DFT results

r2SCAN run on Li3Ag (#225), (001) plane strained biaxially by +2.4%, remaining dimensions unchanged finished: density of states within about 0.2 eV of the Fermi level = 0.344 states/eV per atom, mean Fermi velocity = 8.351 10⁵ m/s, energy relative to the unstrained cell = 2.888 meV/atom, mean in-plane stress, positive in tension = 1.167 GPa